Calculations on a neutral N vacancy (5-fold site) in Ca3BN3 (P4/mmm) (28-atom cell, from the pure elements) with SevenNet-0+D3(BJ) (machine-learned potential) yield a formation energy E_f of 3.6 eV.
Calculations on a neutral Mo vacancy in a sheet of MoSTe (under +1% of biaxial strain in its plane, 36-atom cell, from the pure elements) with PET-OMat-S (machine-learned potential) yield a formation energy E_f of 3.8 eV.
With AM05, we obtain for a neutral H vacancy in SrHBr (P4/nmm) (24-atom cell, from the pure elements) (remark: doubtful: it includes the strain energy of another functional's geometry) a formation energy E_f of 1.8 eV.
With PBE, we obtain for a neutral In self-interstitial in Cd2InGa3O8 (R-3m, No. 166) (relative to the pure elements, supercell of 28 atoms) a formation energy E_f of 5.0 eV.
With SevenNet-l3i5 (machine-learned potential), we obtain for a neutral Mn-on-S antisite in Mn2FeSSe2 (P3m1) (24-atom cell, from the pure elements) a formation energy E_f of 0.5 eV.
With PBEsol, we obtain for a neutral As vacancy defect in In3P2As (P3m1, No. 156) (relative to the pure elements, supercell of 24 atoms) (remark: doubtful) a formation energy E_f of 2.3 eV.
With WC, we obtain for a neutral N self-interstitial in Na3BN2 (P21/c, No. 14) (relative to the pure elements, supercell of 24 atoms) (remark: doubtful: it includes the strain energy of another functional's geometry) a formation energy E_f of 2.0 eV.
Calculations on a neutral As self-interstitial in gallium arsenide (I-4m2, No. 119) (biaxially strained by -2% in the (001) plane, supercell of 32 atoms, arsenic-rich) with LDA (remark: doubtful: it includes the strain energy of another functional's geometry) yield a formation energy E_f of 3.1 eV.
With r2SCAN, we obtain for a neutral vacancy in α-chromium (relative to the pure elements, supercell of 32 atoms) a formation energy E_f of 3.2 eV. As measured, Cr (bcc, Im-3m) has a vacancy formation energy of 2.1 eV.
With PET-OMAD-S (machine-learned potential), we obtain for a neutral Zr-on-Mo antisite in ZrMoS4 (P-6m2, No. 187) (relative to the pure elements, supercell of 24 atoms) (remark: doubtful: it includes the strain energy of another functional's geometry) a formation energy E_f of -1.5 eV.
Calculations on a neutral S vacancy defect in PbHgSTe (R3m, No. 160) (relative to the pure elements, supercell of 32 atoms) with PBE+D3(BJ) (remark: doubtful: it includes the strain energy of another functional's geometry) yield a formation energy E_f of 1.2 eV.
Calculations on a neutral Si vacancy defect in hafnium silicate (Cmmm, No. 65) (relative to the pure elements, supercell of 24 atoms) with MACE-MPA-0 (machine-learned potential) yield a formation energy E_f of 11.9 eV.
Calculations on a neutral S self-interstitial in W2Mo2SSe7 (P3m1, No. 156) (relative to the pure elements, supercell of 36 atoms) with LDA (remark: doubtful: it includes the strain energy of another functional's geometry) yield a formation energy E_f of 1.1 eV.
With PBEsol, we obtain for a neutral Ag-on-Li antisite (next to 4 Al and 4 Li) in Li2AgAl (F-43m, No. 216) (relative to the pure elements, supercell of 32 atoms) (remark: doubtful) a formation energy E_f of 0.0 eV.
Calculations on a neutral N vacancy defect (next to 3 Al and 1 In) in InAl2N2P (P3m1, No. 156) (relative to the pure elements, supercell of 24 atoms) with r2SCAN yield a formation energy E_f of 3.3 eV.
With MACE-MPA-0 (machine-learned potential), we obtain for a neutral Ge vacancy defect in Si4Ge3C (P-43m, No. 215) (relative to the pure elements, supercell of 32 atoms) a formation energy E_f of 1.3 eV.